Calculated properties

Calculations on a t-HfO₂ (001) slab in vacuum (P42/nmc, 6 cation layers) (indexed on a 3.6 × 3.6 × 5.2 Å cell, with 2 × (O added as a peroxide) on each face per 25 Å² cell) with HSE06 on r²SCAN+rVV10 geometries (remark: not checked against measurements; it may have no barrier to the lower form; only metastable) yield a surface energy per unit area (mean of both faces, relative to the crystal and free O2 at 0 K) of 2.03 J/m2, an E_form from bulk monoclinic P21/c and free molecular O₂ at 0 K of 692.2 meV per cation, an oxygen adsorption energy E_ads per adatom in the peroxo configuration, with respect to the clean film and O₂ (exothermic if negative) of 0.558 eV, an abs. face-to-face vacuum-level offset of 1.64 eV and an ionisation potential shift relative to the clean slab (measured from the bulk valence band maximum, averaged over the two faces) of 0.39 eV.
With one-shot HSE06 on r²SCAN+rVV10 orbitals and geometries, we obtain for a free-standing (001) slab of monoclinic (P21/c) Hf₀.₅Zr₀.₅O₂ with 7 cation layers (Hf and Zr in alternate planes, bare) (remark: not checked against measurements) a surface energy per unit area (mean of both faces) of 1.55 J/m2, an energy above the bulk monoclinic (P21/c) polymorph of 367.0 meV per cation and a bulk energy of the parent phase with respect to monoclinic P21/c bulk of 0.1 meV per cation.
Calculations on a free-standing (100) film of 6 cation layers cut from polar orthorhombic (Pca21) ZrO2 (polar axis c, with 2 NH3 taken up on each face per 26 Å² cell) with PBEsol on r²SCAN+rVV10 geometries (remark: not checked against measurements) yield a surface energy per unit area (mean of both faces, relative to the crystal and free NH3 at 0 K) of 0.41 J/m2, an E_form from bulk monoclinic P21/c and free molecular NH₃ at 0 K of 162.0 meV per cation, a bulk energy of the parent phase with respect to monoclinic P21/c bulk of 52.3 meV per cation and an E_ads per NH₃ on the clean slab (negative if exothermic) of -0.841 eV.